First-principles data

[ωB97M-V/SMD//B3LYP-D4 with 12 explicit outer waters] [Ta(O2)(OH)5]²⁻(aq), pentagonal bipyramidal, singlet, ligand bound by 2 O; ligand, in any protonation state: peroxide: total intrinsic atomic orbital charge on the outer waters = -0.67 e
[ωB97M-V/SMD//B3LYP-D4 with 12 explicit outer waters] [Sc(HO2)(OH)(H2O)4]⁺ dissolved in water, pentagonal bipyramidal, singlet, ligand bound by 1 O and 1 OH, protonated at coordinated O; ligand, in any protonation state: peroxide: total intrinsic atomic orbital charge on the outer waters = 0.34 e
[ωB97M-V/SMD//B3LYP-D4 with 12 explicit outer waters] [Sb(NH3)(OH)3] species in an aqueous medium, seesaw-shaped, spin multiplicity 1: total intrinsic atomic orbital charge on the outer waters = -0.22 e
[ωB97M-V/SMD//B3LYP-D4 with 12 explicit outer waters] [GeF4(H2O)2] species in an aqueous medium, octahedral, spin multiplicity 1: total intrinsic atomic orbital charge on the outer waters = 0.37 e
[ωB97M-V/SMD//B3LYP-D4 with 12 explicit outer waters] [Nb(C4H4O6)(OH)3(H2O)] species in an aqueous medium, octahedral, singlet, ligand bound by 1 alcohol O and 1 carboxyl O, protonated at alcohol O and carboxyl O; ligand, in any protonation state: L-tartrate: total intrinsic atomic orbital charge on the outer waters = 0.28 e
[ωB97M-V/SMD//B3LYP-D4 with 12 explicit outer waters] [Pb(H3SiO4)(H2O)3]⁺ dissolved in water, seesaw, singlet, ligand bound by 1 O, protonated at O ×3; ligand, in any protonation state: silicate: total intrinsic atomic orbital charge on the outer waters = 0.24 e
[ωB97M-V/SMD//B3LYP-D4 with 12 explicit outer waters] aqueous [Cu(C5H7NO4)(H2O)3], square pyramidal, doublet, ligand bound by 1 amine N and 1 carboxyl O; ligand, in any protonation state: L-glutamate: total intrinsic atomic orbital charge on the outer waters = -0.09 e
[ωB97M-V/SMD//B3LYP-D4 with 12 explicit outer waters] RuF(OH)(H2O)4²⁺ (aq), octahedral, S = 1: total intrinsic atomic orbital charge on the outer waters = 0.75 e
[ωB97M-V/SMD//B3LYP-D4 with 12 explicit outer waters] [Zr(CH3O3S)(OH)3(H2O)2] species in an aqueous medium, octahedral, singlet, ligand bound by 1 sulfuryl O; ligand, in any protonation state: methanesulfonate: total intrinsic atomic orbital charge on the outer waters = 0.10 e
[ωB97M-V/SMD//B3LYP-D4 with 12 explicit outer waters] [VF6]3- (solvent: water), octahedral, S = 1: total intrinsic atomic orbital charge on the outer waters = -0.69 e
[ωB97M-V/SMD//B3LYP-D4 with 12 explicit outer waters] tetracation [Ir(NH3)3(H2O)3]⁴⁺ in an aqueous medium, octahedral, spin multiplicity 2 (remark: a ligand is largely a radical, so the oxidation state is only formal): total intrinsic atomic orbital charge on the outer waters = 1.52 e
[ωB97M-V/SMD//B3LYP-D4 with 12 explicit outer waters] [Sr(C2H4NO2)(H2O)7]⁺ dissolved in water, dodecahedral, singlet, ligand bound by 1 carboxyl O; ligand, in any protonation state: glycinate: total intrinsic atomic orbital charge on the outer waters = 0.27 e